Calculations on interstitial Mg in V2AlC (P63/mmc) with optB86b-vdW on r2SCAN geometries (remark: not checked against measurements; it pushes an atom of Al off its site) yield an E_sol(Mg) vs. bulk Mg of 4.43 eV.